rSCAN run on CPb3 (space group Pmmn) (remark: doubtful: it includes the strain energy of another functional's geometry) finished: energy of formation = 0.83 eV per atom
HSE run on Pb4Sn3Se7 (space group C2/m) finished: computed widest gap near the Fermi level = 0.272 eV, computed gap between filled and empty levels = 0.272 eV
r²SCAN run on Ru2IrO6 (space group P-3m1), (10-10) face, 11.9 Å film finished: work function = 5.77 eV
PET-OMAD-S (machine-learned potential) run on Y4PtIn3 (space group P4/mmm), (110) face, 10.0 Å film finished: surface energy = 0.89 J/m²
SCAN+rVV10 run on CuIrS2 (space group C2/m) finished: computed smallest direct gap = 0.965 eV
HISS+SOC run on Bi2O2Se (space group C2/c), (100) surface, 8.3 Å film finished: computed smallest direct gap = 2.452 eV
GGA-PBEsol run on Sr2O5I (space group C2), (001) face, 5.6 Å film finished: surface energy = 0.51 J/m²
LDA run on KLiS (space group P63/mmc), (11-20) face, 6.2 Å film finished: ionization potential = 4.44 eV
WC run on silica (SiO2) (space group P1), substitutional cadmium impurity at the silicon site (Cd_Si) (site 2 of 4), 1 in 8 finished: net spin moment of the cell = 2 μB, largest spin moment on one atom = 0.401 μB
HSE run on RuCu4Ni4 (space group I4/mmm) finished: density of states within about 0.4 eV of the Fermi level = 0.311 states/eV per atom, spin polarisation near the Fermi level = -27.28 %, largest spin moment on one atom = 1.735 μB, energy of mixing from RuNi8 and RuCu8 in the I4/mmm structure = 14.53 meV/atom
PET-OMat-S (machine-learned potential) run on Au2Cu2Sn (space group P4/mbm) finished: shear modulus (Hill average) = 26.21 GPa, Young's modulus (Hill average) = 72.74 GPa, elastic constant C11 = 127.9 GPa, elastic constant C12 = 95.11 GPa, elastic constant C13 = 98.90 GPa, elastic constant C33 = 130.0 GPa
LDA run on ordered Ge0.5Si0.5C (space group R3m), neutral silicon vacancy (V_Si), 28-atom cell, from the pure elements (remark: doubtful: it includes the strain energy of another functional's geometry) finished: defect formation energy = 4.42 eV
r²SCAN run on Fe2PtPdNi2 (space group P4/mmm), (110) surface, 11.1 Å film finished: density of states within about 0.2 eV of the Fermi level = 0.826 states/eV per atom, largest spin moment on one atom = 3.343 μB
GFN1-xTB (tight binding) run on Ge2Si3C2 (space group R3m) finished: density of states within about 0.4 eV of the Fermi level = 0.151 states/eV per atom
PET-MAD-S 1.6 (machine-learned potential) run on Au3SnSb2 (space group I4/mmm) finished: energy of formation = 0.01 eV per atom
HSE run on Sn6Te5 (space group C2/m) (remark: doubtful: it includes the strain energy of another functional's geometry) finished: energy of formation = -0.10 eV per atom